Calculations on Mg2 S1 Se2 Zn1 in Cmc2₁, no. 36 with an estimate of the branch point (r2SCAN) yield a height of the branch point above the valence-band top of 1.94 eV.
Calculations on P-3m1 MgI2(01-11) on I41/a SrWO4(101) with r2SCAN+rVV10 yield a work of separation of 0.467 J/m², a shortest distance across of 2.02 Å and an interface dipole of 2.08 eV.
With r2SCAN+rVV10, we obtain for Fm-3m Cu(111) on Pm-3m Ti3InN(100) a work of separation of 2.90 J/m², a shortest distance across of 2.16 Å and a contact potential of 1.35 eV.
With r2SCAN+rVV10 with HSE06 band edges, we obtain for AlGaN₂ (110) [wurtzite (10-10)] covered by NiB (111), lattice match 2 (remark: this method failed a lab check: a barrier's change between two metals on one substrate) an electron barrier of 2.07 eV and a hole barrier of 2.32 eV.